{"formula": "VSeS", "sg": "R3m", "xc": "r2SCAN+rVV10", "heat of formation [eV per atom]": -0.95}
{"formula": "Cu2CdSiS4", "sg": "Pmn2_1", "case": "interstitial O atom (O_i)", "xc": "r2SCAN, against HSE06's band edges", "acceptor transition level relative to the valence band maximum [eV]": 1.22, "energy separation between the deepest defect level and the nearest band edge [eV]": 1.12}
{"formula": "ThPb3", "sg": "Pm-3m", "xc": "r2SCAN", "heat of formation [eV per atom]": -0.32}
{"formula": "Cd5Te4S", "sg": "P3m1", "xc": "r2SCAN+rVV10", "cell volume per atom [Å3/atom]": 32.6}
{"formula": "Y3Zr2N4", "sg": "P-3m1", "xc": "r2SCAN", "magnetization M [μ_B/atom]": 0.00}
{"formula": "ScRhSi(001) surface", "sg": "Pnma", "xc": "r2SCAN+rVV10", "surface energy [J/m^2]": 2.23}
{"formula": "Cs2TiS3", "sg": "Cmcm", "xc": "r2SCAN+rVV10", "heat of formation [eV per atom]": -1.66}
{"formula": "Ag2ZnSnSeS3", "sg": "Cm", "xc": "r2SCAN+rVV10", "calculated min. direct gap [eV]": 0.48}